DFT results

formula & system & theory & remark & energy of the initial state relative to the neutral site alone and H2O in the gas [eV] & energy of the transition state relative to the neutral site alone and H2O in the gas [eV] & energy of the final state relative to the neutral site alone and H2O in the gas [eV] \\
\hline
a regular As-As bond near the interface of Al2O3 on As-terminated GaAs(001) & 1.0 Å into the GaAs from interface 1, the upper As-terminated (001) face of GaAs against Al2O3, total charge 0, reaction: As-As + H2O → As-OH + H-As & HISS & one path at one site in one model; an end point may not be fully relaxed; not checked against measurements & -0.42 & 1.62 & 0.93 \\